DFT results

Formula & Symmetry & System & Theory & Remark & Result \\
\hline
rock-salt lanthanum monoarsenide & - & -1% biaxial strain parallel to (001) & DFT-r2SCAN & - & E(ε) − E(0) 3.444 meV/atom; average in-plane stress (σ$_{xx}$ + σ$_{yy}$)/2 (tensile > 0) -1.869 GPa \\
sodium bismuth disulfide & #166 & -1.5% biaxial strain parallel to (0001) & DFT-PBE & - & E(ε) − E(0) 3.460 meV/atom; average in-plane stress (σ$_{xx}$ + σ$_{yy}$)/2 (tensile > 0) -1.454 GPa \\
SiGe & P3m1 & +2.4% biaxial strain in the (0001) plane & PET-OMAD-S (machine-learned potential) & - & E(ε) − E(0) 12.47 meV/atom; average in-plane stress (σ$_{xx}$ + σ$_{yy}$)/2 (tensile > 0) 3.799 GPa \\
24R-carborundum & #160 & +1.5% biaxial strain parallel to (0001) & MACE-MPA-0 (machine-learned potential) & - & E(ε) − E(0) 8.322 meV/atom; average in-plane stress (σ$_{xx}$ + σ$_{yy}$)/2 (tensile > 0) 8.229 GPa \\
Sr$_2$HfTiO$_6$ & #38 & uniaxial strain ε = -1.2% along [100] & MACE-MPA-0 (machine-learned potential) & - & E(ε) − E(0) 1.482 meV/atom; uniaxial stress (tension positive) -2.951 GPa \\
CuO & P42/mmc & +3% biaxial strain in the (001) plane & MACE-MPA-0 (machine-learned potential) & - & E(ε) − E(0) 10.71 meV/atom; average in-plane stress (σ$_{xx}$ + σ$_{yy}$)/2 (tensile > 0) 5.059 GPa \\
MoSeTe & - & 2D sheet, +2.4% equibiaxial in-plane strain & Stillinger-Weber (force field) & - & E(ε) − E(0) 13.59 meV/atom; mean in-plane stress (σ$_{xx}$ + σ$_{yy}$)/2 (negative in compression) 2.522 N/m \\
zinc-blende tantalum monocarbide & - & sheared by +4.5% between the [001] and [110] axes & PET-MAD-S 1.6 (machine-learned potential) & - & E(ε) − E(0) 7.600 meV/atom; σ$_{shear}$ 3.918 GPa \\
MoAl5 & P6322 & -2% uniaxial strain along [0001] & PET-OMat-S (machine-learned potential) & - & E(ε) − E(0) 4.993 meV/atom; uniaxial stress (tension positive) -5.129 GPa \\
Na2TaNbO6 & R3 & +2% biaxial strain in the (0001) plane, other dimensions held & DFT-PBEsol & - & E(ε) − E(0) 7.832 meV/atom; average in-plane stress (σ$_{xx}$ + σ$_{yy}$)/2 (tensile > 0) 5.421 GPa \\
LuYAl2O6 & R32 & +1% biaxial strain in the (0001) plane & PET-MAD-S 1.6+D3(BJ) (machine-learned potential) & - & E(ε) − E(0) 3.100 meV/atom; average in-plane stress (σ$_{xx}$ + σ$_{yy}$)/2 (tensile > 0) 4.997 GPa \\
4H-ZnS & P63mc & +1.6% biaxial strain in the (0001) plane, other dimensions held & DFT-PBEsol & - & E(ε) − E(0) 5.104 meV/atom; average in-plane stress (σ$_{xx}$ + σ$_{yy}$)/2 (tensile > 0) 2.808 GPa \\
GeTiO4 & F-43m & -4.5% biaxial strain in the (001) plane, other dimensions held & rigid-ion Morse (force field) & - & E(ε) − E(0) 66.20 meV/atom; average in-plane stress (σ$_{xx}$ + σ$_{yy}$)/2 (tensile > 0) -11.75 GPa \\
CaZnO$_2$ & #156 & -1.5% biaxial strain parallel to (11-20) & rigid-ion Morse (force field) & - & E(ε) − E(0) 2.124 meV/atom; average in-plane stress (σ$_{xx}$ + σ$_{yy}$)/2 (tensile > 0) -1.407 GPa \\
CaSrTi$_2$O$_6$ & #99 & -3% biaxial strain parallel to (001) & rigid-ion Morse (force field) & doubtful: it relaxed to a cell whose proportions differ from the given one's by over 8% & E(ε) − E(0) 20.61 meV/atom; average in-plane stress (σ$_{xx}$ + σ$_{yy}$)/2 (tensile > 0) -9.896 GPa \\
cubic perovskite lead metagermanate & - & uniaxial strain ε = -1% along [001] & SevenNet-0+D3(BJ) (machine-learned potential) & - & E(ε) − E(0) 0.602 meV/atom; uniaxial stress (tension positive) -1.679 GPa \\